DFT results

1. C40 WSi2: DFT (r2SCAN) median energy of optical excitations 3.306 eV
2. Na2SnSeTe in P2_1/m, monoclinic: DFT-PBEsol median energy of optical excitations 3.068 eV